Calculated properties

C₁₂H₁₄O₄S (P2₁, monoclinic)
functional: r2SCAN + SOC
valence spin splitting: 0.00 meV
conduction spin splitting: 0.00 meV

La2NiSn (Pnma)
functional: r²SCAN
nearest neighbours (Ni–Ni): 2.63 Å
nearest neighbours (La–Ni): 2.70 Å
nearest neighbours (Ni–Sn): 2.74 Å

Cs₂AgAl₃F₁₂ (R3̄m, rhombohedral)
functional: r²SCAN
field gradient Vzz (Al): -2.67 ×10²¹ V/m²
field gradient's asymmetry (Al): 0.04
quadrupole coupling size (Al): 9.47 MHz
highest NQR line (Al): 2.84 MHz

Zn(OH)F (Pnma, orthorhombic)
functional: r²SCAN
elastic constant (C44): 21.0 GPa
elastic constant (C55): 36.0 GPa
elastic constant (C66): 35.7 GPa

Rh₄Si₃P (Pm, monoclinic)
functional: r²SCAN
colour CIELAB (L*): 74
colour CIELAB (a*): -1
colour CIELAB (b*): -1
colour CIELAB (C*): 2

Mn₂Pd₃Al (P2/m, monoclinic)
functional: r2SCAN + SOC
magnetic anisotropy constant: 0.50 MJ/m³
magnetic anisotropy energy: 0.14 meV per magnetic atom

Nd₃Os₄Ge₁₃ (Pm3̄n, cubic)
functional: r²SCAN
remark: 4f levels left out
calculated band gap with spin-orbit coupling: 0.00 eV

SrZrTaIr₂ (I4̄m2, tetragonal)
functional: r²SCAN
unscreened plasma energy of free electrons: 3.13 eV
lowest plasmon: 13.57 eV
sunlight absorbed by an opaque piece: 52 %
daylight through a 10 nm film: 36 %
width of hyperbolic range: 0.00 eV
mean interband ε2 from 800 to 2500 nm: 27

CaLa₅S₆ (C2/m, monoclinic)
functional: r2SCAN+rVV10
remark: metallic, and in good metals electrons carry most of the heat
bulk over shear modulus: 1.88
longitudinal sound speed: 5.23 km/s
transverse sound speed: 2.92 km/s
mean sound speed: 3.25 km/s
Debye temperature: 332 K
minimum lattice thermal conductivity: 0.72 W/(m K)

C₁₃H₁₆ClCuN₃O₃ (P1̄, triclinic)
functional: r2SCAN+rVV10
magnetic moment: 0.00 μB per atom

Rh(SO4)F (P-1)
functional: r²SCAN
calculated least direct gap slope with log volume: -2.23 eV
hydrostatic bulk modulus: 62.0 GPa

CsRbSiTe₂S (C2/m, monoclinic)
functional: r2SCAN + SOC
r2SCAN gap with the coupling: 2.19 eV

Ba₂CuPuO₆ (I4/m, tetragonal)
functional: r²SCAN
formation energy: -2.58 eV per atom

BaTe₃ (P4̄2₁m, tetragonal)
functional: r2SCAN+rVV10
gap slope with pressure: -21.0 meV/GPa
calculated gap slope with log volume: 0.61 eV
calculated least direct gap slope with log volume: -0.37 eV
hydrostatic bulk modulus: 29.2 GPa

SeBr3Cl (Pmn21)
functional: r2SCAN+rVV10 shifted to the HSE06 gap
refractive index at long wavelengths: 2.57
electronic permittivity: 6.61
refractive index at 589 nm: 3.02
birefringence at long wavelengths: 0.888
birefringence at 589 nm: 1.459
onset of direct absorption at 1 per μm: 2.71 eV

Ta₄InSnC₂ (P6̄m2, hexagonal)
functional: r²SCAN
unscreened plasma energy of free electrons: 4.90 eV
least unscreened plasma energy over polarisations: 2.15 eV
lowest plasmon: 19.03 eV
plasmonic quality −ε1/ε2 at 633 nm: 0.03
sunlight absorbed by an opaque piece: 41 %
daylight through a 10 nm film: 29 %